The (100) surface of Zn3P2S8 (P-4n2) (ending in half a plane of P2S4 over 2 S) was studied in r2SCAN, where its outward relaxation of surface P atoms relative to the slab center equals -0.28 Å.

Within r2SCAN+rVV10, ordered SnTe<sub>0.75</sub>Se<sub>0.25</sub>(001) surface (Cmmm) (terminated by half a layer of Sn<sub>2</sub>Te<sub>2</sub>, with Sn<sub>2</sub>TeSe beneath) is found to have a surface formation energy of 0.4 J/m^2.

Within r2SCAN+rVV10 with HSE06 band edges, Cs on the Cd site (Cs<sub>Cd</sub>) in Cs<sub>2</sub>CdSn<sub>3</sub>Se<sub>8</sub> (P2<sub>1</sub>2<sub>1</sub>2<sub>1</sub>) is found to have a 0–0 transition energy for electron capture starting from charge state 0 of 0.99 eV, a d<sub>FC</sub> (electron capture, initial charge state 0) of 0.58 eV, an average phonon energy ⟨ħω⟩ for electron trapping at a defect of charge 0 of 18 meV, a Huang–Rhys factor S (lower bound, electron capture, q = 0) of 32.2 and a classical activation energy for non-radiative electron capture by a centre of charge 0 of 0.07 eV.

A Ge interstitial (Ge<sub>i</sub>) in cubic antiperovskite Ca<sub>3</sub>GeO (Pm-3m) (in the growth regime where the defect forms most readily) was studied in r2SCAN with HSE06 band edges (remark: further charges may be stable), where its formation energy at the VBM for charge state -1 equals 2.64 eV and its formation energy at the VBM for charge state -2 equals 2.74 eV.

Within r2SCAN, a dilute Al solute in Ti9Se2 (Pbam) (remark: it replaces Ti) is found to have a solution energy at the solubility limit of 0.48 eV and a solute relaxation volume of -3.3 Å³ per solute atom.

Within r2SCAN+rVV10 with HSE06 band edges, F replacing Se (F<sub>Se</sub>) in GaSe (C2/m) (most favourable growth environment for this defect, position 4i, (x, y, z) = (0.34, 0, 0.94)) (remark: further charges may be stable) is found to have a formation energy for E<sub>F</sub> in the middle of the band gap of 1.67 eV.

gamma-Mo<sub>4</sub>O<sub>11</sub>(011) surface (Pnma) (terminated by half a layer of O, with MoO beneath) was studied in r2SCAN, where its workfunction equals 5.9 eV.

The (20-1) surface of Eu2Os3B5 (C2) (ending in half a plane of B over Eu) was studied in r2SCAN, where its workfunction equals 2.4 eV.

B2 TiIr(111) surface (terminated by half a layer of Ir, with Ti beneath) was studied in r2SCAN, where its surface formation energy equals 1.8 J/m^2.

Within r2SCAN, a H–H defect pair (H<sub>i</sub>–H<sub>i</sub>) in alpha-Al<sub>2</sub>O<sub>3</sub> (R-3c) is found to have a binding energy (H<sub>i</sub> (q = +1) + H<sub>i</sub> (q = +1) ⇌ (H<sub>i</sub>–H<sub>i</sub>) (q = +2), positive means attraction) of 0.26 eV, a binding energy (H<sub>i</sub> (q = -1) + H<sub>i</sub> (q = +1) ⇌ (H<sub>i</sub>–H<sub>i</sub>) (q = 0), positive means attraction) of 3.13 eV and a binding energy (H<sub>i</sub> (q = -1) + H<sub>i</sub> (q = -1) ⇌ (H<sub>i</sub>–H<sub>i</sub>) (q = -2), positive means attraction) of -0.25 eV.

GeO<sub>2</sub>(010) surface (Pna2<sub>1</sub>) (O-terminated, with Ge, O and O beneath) was studied in r2SCAN, where its outward relaxation of surface O atoms relative to the slab center equals -0.02 Å.

Zr replacing Lu (Zr<sub>Lu</sub>) in Ba<sub>3</sub>Lu<sub>4</sub>O<sub>9</sub> (R32) (Wyck. 6c, x/a = 0, y/b = 0, z/c = 0.28) was studied in r2SCAN with HSE06 band edges (remark: The perfect crystal gains by a distortion that a defect or a carrier set off in another calculation, so it is probably unstable at 0 K, and these numbers are for the undistorted form), where its E(+/0) - E<sub>VBM</sub> equals 4.21 eV and its E<sub>CBM</sub> - E(+/0) equals 0.49 eV.

Within r2SCAN+rVV10, the (01-15) surface of Sb2TeSe2 (R-3m) (ending in Se over Sb2Te) is found to have a surface formation energy of 0.3 J/m^2.

Within r2SCAN, a neutral Zn vacancy defect (Vac<sub>Zn</sub>) in ZnAs<sub>2</sub> (P2<sub>1</sub>/c) (4e site (0.08, 0.25, 0.39), under Zn-rich conditions) is found to have an unrelaxed defect formation energy of 2.45 eV and a change in total magnetization of 0.0 μB.

Within r2SCAN+rVV10, PdZr2Se6 (C2/m) is found to have a center-to-center distance between adjacent layers in the bulk of 6.52 Å and a distance of closest approach between atoms of different layers of 3.56 Å.

Sn on the Cd site (Sn<sub>Cd</sub>) in CdSnF<sub>6</sub> (R-3) was studied in HSE06 (remark: further charges may be stable), where its E(2+/0) - E<sub>VBM</sub> equals 4.08 eV and its E<sub>CBM</sub> - E(2+/0) equals 2.18 eV.